## a-In–Ga–Zn–O with cation ratio In:Ga:Zn = 3:2:1, In atom (bonded to 5 O and 1 H; to 6 O without the defect; 2.23 Å from the defect) at interstitial H (charge -1; as H on metal; nearest metals In at 1.8 Å, In at 2.2 Å, Ga at 3.0 Å, Zn at 3.6 Å and In at 3.7 Å)
LAK on r2SCAN geometries results
remark: such values missed their lab check, which had only other elements; a learned potential made the glass; usually not the lowest form at this charge; includes a lasting rearrangement of the glass
quadrupole coupling C_Q of ¹¹⁵In: -231 MHz

## SiH3 adsorbed on Si-terminated Mo3Si(110) precovered with 17.7 Si per nm², 1.35 nm² cell
rev-vdW-DF2 results
remark: this method missed its lab check on clean surfaces; the search may have missed a lower arrangement of the layer
formation energy (against SiH4(g) and H2(g)): -0.54 eV
change in adsorption energy from the clean surface (positive if weaker): 0.64 eV

## h-BN (space group P6_3/mmc, no. 194), C-Al pair (CB–AlB), at the measured lattice, charge -1, atom: Al with 3 N at 1.81 to 1.87 Å and 1 B at 2.18 Å, part of the defect
r2SCAN meta-GGA results
Bader charge of Al (ground state): 2.23 e

## gas-phase oxidative-addition pathway from IrH(PF3)3 + CH4 to IrH2(CH3)(PF3)3
PW6B95-D3(BJ)//ωB97X-D3(BJ) results
remark: the same calculation in ωB97M-V missed its lab check on transition metals' reaction enthalpies
reaction enthalpy at 298 K: -12.5 kJ/mol

## O interstitial near the amorphous HfO2/amorphous InGaZn4O7 interface, interface 2, 0.1 Å deep in a-InGaZn4O7, charge +2 bonded to 2 O, charge -2 bonded to 1 Ga + 1 Hf + 1 Zn
HSE06 hybrid DFT results
remark: one site in one model
net spin moment (charge state -2): 0.00 μB
length of the O atom's shortest bond, to Ga (charge state -2): 1.858 Å
intrinsic atomic orbital (IAO) charge of the O atom (charge state -2): -0.99 e

## antiparallel bilayer of CdI2-type ZnBr2 on ZrSe2 midway between AbC AcB and AbC BaC stacking, bottom-up stacking notation, uppercase anions, strained into a commensurate 1×1 cell
optB86b-vdW results
remark: not checked against measurements
electrostatic potential step (vacuum above minus below): 112.1 mV

## a-In–Ga–Zn–O with cation ratio In:Ga:Zn = 2:1:3, O atom (bonded to 1 Ga and 4 Zn; 2.95 Å from the defect) at an O vacancy (charge +2; the missing O was bonded to 1 In, 1 Ga and 2 Zn; nearest metals Zn at 2.1 Å, Zn at 2.3 Å, In at 2.4 Å, Ga at 2.4 Å and Zn at 3.3 Å)
HSE06 on r2SCAN geometries results
remark: such values missed their lab check; a learned potential made the glass
quadrupole coupling C_Q of ¹⁷O: -1.46 MHz

## OH/H-terminated Ge(100)-(2×1) (one of each per dimer, all OH on the same side of the dimer row), Cl atom (in Cl5Si2; bonded to Si; one of 5 alike) of the adsorbed product of the step O-H* + Si2Cl6 → O-Si(SiCl3)Cl2* + HCl (SiCl3 = trichlorosilyl), θ = 0.78 nm⁻²
HSE06 ΔSCF on r2SCAN+rVV10 geometries results
remark: its lab check passed, but had no case like this; the product may have lower forms
core-level Cl 2p3/2 binding energy (from the vacuum level of the adsorbate-free surface, calibrated to one measured line): 205.32 eV